formula & method & remark & log10 of the desorption rate constant in s⁻¹ at 200 °C & log10 of the desorption rate constant in s⁻¹ at 300 °C & log10 of the desorption rate constant in s⁻¹ at 400 °C \\
\hline
IrCp(CO)2 adsorbed on Ir(111) & detailed balance with unit sticking on optB88-vdW//rev-vdW-DF2 & the same calculation in rev-vdW-DF2 missed its lab check on binding energies & -17.4 & -11.0 & -6.6 \\